O-covered Ir(111) (0.25 ML, fcc sites, 2×2), surface Ir atom (bonded to 9 Ir, and to Br and Ti of the adsorbate; 1.2 Å below the adsorbate-free surface's top heavy atom) beside intact adsorbed TiBr4, surface coverage 0.98 nm⁻² by r2SCAN ΔSCF on r2SCAN+rVV10 geometries (remark: its lab check passed, but had no case like this; at best metastable, as a reacted form is lower; a bond of the surface opens) -> Ir 4f7/2 binding energy (referenced to the Fermi level, calibrated to one measured line) 60.53 eV, iridium 4f7/2 core-electron binding energy shift (ΔCEBE) from the same level in the substrate -0.28 eV, Ir 4f7/2 XPS shift due to initial-state effects, measured from the substrate's own peak -0.30 eV, core-hole screening contribution to the Ir 4f7/2 BE shift relative to the substrate signal 0.02 eV